Calculated properties

r2SCAN ΔSCF on r2SCAN+rVV10 geometries gives a C atom (bonded to N and 3 C; one of 2 alike) of intact adsorbed SiH2(NHtBu)2 on uncovered, distorted (100) face of TaN in its cubic phase (coverage 0.65 × 10¹⁴ cm⁻²) (remark: not checked against measurements; the thin slab distorts; the surface is metastable, as it has a lower form; the slab is probably too thin, so it may be 0.4 eV off) an initial-state part of the C 1s shift (relative to C bonded to N and 3 C in gaseous SiH2(NHtBu)2, after adding the adsorbate-free surface's work function) of 1.20 eV.
rev-vdW-DF2//r2SCAN+rVV10 gives the reaction 1/2 N2(g) → N(surface) on initially clean Si(100)-p(2×2) with buckled dimers after adsorption of 13.5 N atoms per nm² (surface area of 1.18 nm² per cell) (remark: r2SCAN+rVV10 missed its lab check on metals; a rebuilt layer, which a real surface needn't reach) a mean ΔE_rxn from zero up to this coverage of -1.52 eV and a mean energy of reaction for raising the coverage from 10.2 per nm² to this value of -1.94 eV.
GGA-PBEsol predicts that (Ca, Nb) co-doped layered hexagonal GaN with 8.33% Ca and 4.17% Nb on the cation sites, layers held flat (zero stress, one Ga₄₂Ca₄Nb₂N₄₈ special quasirandom structure (SQS)) (remark: not checked against measurements) has a cell length a of 3.380 Å and a lattice parameter c of 4.683 Å.
RPBE gives a 5-atom Mn cluster on bare ZrN(100) (lowest form found, unreacted with the surface) (remark: the same calculation in r2SCAN+rVV10 missed its lab check; the program warned about an electronic state) an energy per atom to break the cluster up completely into isolated adatoms on the surface of 0.81 eV, an energy required to detach a single atom from the cluster onto the bare surface as an isolated adatom of 1.59 eV, an Eb/n relative to isolated gas-phase atoms (positive = bound) of 2.28 eV and an energy cost of dividing into two surface-bound clusters with 3 and 2 atoms of 2.00 eV.
PBEsol on r2SCAN geometries gives osmium at the silicon position (Os(Si)) in IrSi (Pnma) (chemical potentials bounded by the elemental phases or spontaneous vacancy formation, competing compounds not considered) (remark: not checked against measurements) a dissolution energy of Os from bulk Os (Ir-rich) of 2.71 eV and a dissolution energy of Os from bulk Os (Si-rich) of 4.17 eV.
ωB97M-V/SMD//B3LYP-D4 gives the cleavage of the Ti–O bond of the titanium silicate cluster model Ti(OSiH₃)₂(OH)-OSiH₃ by HF₂⁻ in water (3 additional explicit waters, etchant concentration 1 mol/L, via initial coordination of the entering group to the metal) (remark: this method missed its lab check; the change with temperature is unreliable; rough, as its top isn't a saddle; the metal has fewer neighbors than in many solids, so may react far more easily than its film; the metal may hold too few waters; ωB97M-V's barriers on metals are below measured ones; forms with a further bridge, which can be much lower, were left out) an activation free energy at 80 °C (largest rise from the reactants or any earlier minimum) of 45.8 kJ/mol and a log10 k (Eyring, per bond, k in s⁻¹, 80 °C, 1 M etchant) of 6.1.
ωB97M-V/SMD//B3LYP-D4 with 12 explicit outer waters predicts that aqueous [TiOCl₂(OH)(H₂O)₂]⁻ + H⁺ + e⁻ → [TiCl₂(OH)₂(H₂O)₂]⁻ (remark: the method's mean absolute error on like measurements is 0.19 V) has a standard-state reduction potential referenced to SHE of 0.02 V.
r2SCAN-D4//ωB97X-D3(BJ) gives gaseous AuCl2 (name: gold dichloride) an adiabatic EA of 4.04 eV.
r²SCAN predicts that a Zn atom (bonded to 5 O; 3.87 Å from the defect) at an O vacancy holding two H (charge 0; as two H on metals; the missing O was bonded to 2 In and 2 Zn; nearest metals In at 2.0 Å, Zn at 2.1 Å, Zn at 2.2 Å, In at 2.9 Å and Ga at 3.1 Å) in amorphous indium gallium zinc oxide with an atomic ratio of In:Ga:Zn = 1:1:4 (remark: not checked against measurements; a learned potential made the glass; with the core hole its sign may differ) has an initial-state ΔBE(Zn 1s) vs. the Zn mean in the defect-free film of -0.33 eV and an initial-state ΔBE(Zn 1s) vs. the same atom without the defect of 0.24 eV.
CCSD(T)//ωB97X-D3(BJ) predicts that the gas-phase dissociative ionization e⁻ + Sn(iPr)(NMe2) → Sn(iPr)⁺ + NMe2 + 2 e⁻ (remark: not checked against measurements) has a 0 K thermochemical threshold energy of 9.45 eV.
RPBE//rev-vdW-DF2 predicts that Ni(CO)* dissociation to Ni* + CO* over Al-terminated Ni₂Al₃(10-11) has an ETS − EIS, with the adsorbed reactant as initial state of 0.94 eV.
r2SCAN+rVV10//rev-vdW-DF2 predicts that SiCl₄* → SiCl₃* + Cl* on F-precovered, Si-terminated Mo₃Si(110) (14.8 F/nm²) (in-plane cell area 1.35 nm²) (remark: the same calculation in rev-vdW-DF2 missed its lab check on clean surfaces' barriers; the surface itself rearranges; the layer rearranges into a higher form than its reference, and a lower one may exist; the layer has a lower arrangement that the search missed; the barrier may be too high, as the path starts above the reactants' lowest state; may include a further rebuilding of the surface; no saddle was found on the path) has a maximum energy along the proposed path relative to the separately adsorbed products of 2.21 eV.
HSE06 on r2SCAN geometries predicts that a Zn atom (bonded to 4 O; 3.07 Å from the defect) at an O vacancy holding one H (charge -1; as H on metal; the missing O was bonded to 2 In and 1 Ga; nearest metals In at 1.6 Å, Ga at 2.4 Å, In at 2.4 Å, Ga at 2.8 Å and Zn at 3.1 Å) in amorphous indium gallium zinc oxide with an atomic ratio of In:Ga:Zn = 2:3:1 (remark: such values missed their lab check; a learned potential made the glass; metals trap two of the electrons, and in HSE06 such forms are almost never as stable as charge +1) has a nuclear quadrupole coupling constant C_Q of ⁶⁷Zn of 31.8 MHz.
harmonic transition-state theory on rev-vdW-DF2 predicts that Cl transfer to the surface (SiH₃Cl* → SiH₃* + Cl*) on the Si-terminated (112) slab of tetragonal MoSi₂ with a preadsorbed Br layer of 6.5 atoms nm⁻² (in-plane cell area 1.24 nm²) (remark: this method missed its lab check on clean surfaces' barriers; the surface itself rearranges; the layer rearranges into a higher form than its reference, and a lower one may exist; the layer has a lower arrangement that the search missed; the barrier may be too high, as the path starts above the reactants' lowest state) has a log10 of the reverse rate constant in s⁻¹ at 300 °C, per site at unit coverages of -3.6.
r2SCAN + T-matrix and Boltzmann transport gives a gold interstitial (Auᵢ) in 4H-SiC (P6₃mc) (polytype 4H, defect charge +1, defect conc. 1E20/cm3, temp. 300 K, RTA, excl. free-carrier scattering) (remark: this method missed its lab check on dopants that give free carriers; the defect's scattering is probably a little low; rough, as a distortion around the defect is nearly unstable; its structure depends on the supercell's size) a cut-off frequency below which phonon modes account for 50% of the lattice heat conduction of 6.1 THz and a cutoff phonon mean free path for 50% accumulation of κ_lat of 79 nm.
rev-vdW-DF2 gives Cu(hfac)(cod) adsorbed on Al/Cu-terminated θ-CuAl2(101) (cod: 1,5-cyclooctadiene, hfac: hexafluoroacetylacetonate) a minimum bond length from adsorbed-species copper to surface aluminum of 2.46 Å, a shortest Cu(adsorbate)–Cu(surface) bond length of 2.58 Å, a minimum bond length from adsorbed-species oxygen to surface aluminum of 1.77 Å, a minimum bond length from adsorbed-species carbon to surface copper of 2.13 Å, a minimum bond length from adsorbed-species fluorine to surface aluminum of 2.29 Å and a r_max(Cu–C), adsorbate-internal bonds of 2.30 Å.
GGA-PBEsol predicts that a single Ge adatom on Ge(100)-(2×1), with one H on each dimer atom (remark: not checked against measurements) has an Ead, free-atom reference (negative for exothermic adsorption) of -2.836 eV.
G0W0@ωB97X-D3(BJ)//ωB97X-D3(BJ) gives gaseous Ga(acac)2 (name: bis(acetylacetonato)gallium) (remark: not checked against measurements) a BE of occupied level 43 (levels counted from the highest, degeneracies grouped) of 25.9 eV, a BE of occupied level 44 (levels counted from the highest, degeneracies grouped) of 26.1 eV, a BE of occupied level 45 (levels counted from the highest, degeneracies grouped) of 26.2 eV, a BE of occupied level 46 (levels counted from the highest, degeneracies grouped) of 30.1 eV, a BE of occupied level 47 (levels counted from the highest, degeneracies grouped) of 30.4 eV and a BE of occupied level 48 (levels counted from the highest, degeneracies grouped) of 32.8 eV.
r²SCAN predicts that an In atom (bonded to 5 O; 3.68 Å from the defect) at an O vacancy (charge +2; the missing O was bonded to 2 Ga and 1 Zn; nearest metals Ga at 1.9 Å, Zn at 2.1 Å, Ga at 2.6 Å, Ga at 3.4 Å and Ga at 3.4 Å) in amorphous indium gallium zinc oxide with an atomic ratio of In:Ga:Zn = 1:4:1 (remark: such values missed their lab check, which had only other elements; a learned potential made the glass; includes a lasting rearrangement of the glass) has a ¹¹⁵In C_Q of -74 MHz and an EFG asymmetry parameter η of 0.49.
r2SCAN on HSE06 geometries predicts that the silicon-scandium pair (Si(Hf)–Sc(Hf)) in monoclinic HfO₂ (charge -2, spin 1/2, about C1 symmetry, nucleus: O with 3 Hf at 2.06 to 2.15 Å, 2.78 Å from the atom with the most spin) has a ¹⁷O quadrupolar coupling constant CQ of -0.86 MHz and a ∫(ρ↑ − ρ↓) dV over the atom's Voronoi cell of 0.034 electrons.
r²SCAN predicts that Cl on O's site in amorphous In-Ga-Zn oxide (In:Ga:Zn = 3:1:1) (at an O site originally bonded to In at 2.06 Å, In at 2.06 Å, In at 2.17 Å) (remark: a learned potential made the glass; not checked against measurements; one site in one model) has a Fermi level, counted upwards from the conduction band minimum, at which the ion takes two electrons and parts into a neutral O vacancy and a distant ion (charge +1) of 0.49 eV.
harmonic transition-state theory on optB88-vdW//rev-vdW-DF2 predicts that the reaction Co(CH3CH(CH2)CH3)(tmeda)Cl* + H* → Co(tmeda)Cl* + CH3CH(CH3)CH3* on Al/Co-terminated CoAl(110) (tmeda: tetramethylethylenediamine) (remark: the same calculation in rev-vdW-DF2 missed its lab check on barriers; a bond is so stretched that an adsorbate may be little more than its pieces; the program warned about an electronic state; the barrier may be far too high, as the path may not begin at the reactant's lowest pose; the path may not begin at the reactant's pose) has a base-10 logarithm of the per-site forward rate constant in s⁻¹ at 200 °C and unit coverages of 2.8, a base-10 logarithm of the per-site forward rate constant in s⁻¹ at 300 °C and unit coverages of 4.7 and a base-10 logarithm of the per-site forward rate constant in s⁻¹ at 400 °C and unit coverages of 5.9.
r²SCAN gives interstitial O near the interface of amorphous HfO2 on amorphous In2O3 (5.0 Å into the amorphous In2O3 from interface 2, bonded to 2 In + 1 O at charge +2, bonded to 3 In at charge -2, Fermi level at the VBM of amorphous In2O3, against O2 molecules) (remark: one site in one model; includes a wider rearrangement of the stack; the defect moves or rebonds away from this site; not converged with the cell's size; not checked against measurements) a defect formation energy in charge state 0 of 0.65 eV.
r2SCAN ΔSCF on HSE06 geometries predicts that a Si atom (bonded to 3 O at 1.64 to 1.66 Å and 1 Si at 2.48 Å; 1.3 Å from the defect's centre; 4.2 Å into the amorphous Si4O5N2 from the interface) at an O vacancy (charge 0; 4.2 Å into the amorphous Si4O5N2 from the interface) in a stack of Si4O5N2 on Si(001) (remark: atoms' shifts narrowly missed their lab check; one small model of the interface; the frozen core made Si's shifts 12% too large in test molecules) has a Si 2p core-level shift relative to the same atom in the defect-free structure of -0.64 eV.